Computed values

one extra H2O molecule (intact or dissociated into two OH groups) in a-InGaZnO4 (cooling rate 3 K/ps) (at a site beside a void where it rests at charge 0 as two hydroxyls, with O bonded to Ga at 1.90 Å, In at 2.29 Å, and O bonded to Ga at 1.99 Å, Ga at 2.05 Å, Zn at 2.21 Å) was studied in HSE06 (relaxed in HSE06) (remark: a learned potential made the glass; not checked against measurements, and a related check on crystals missed; one site in one model), where its E(2 OH) − E(intact molecule) equals -0.43 eV.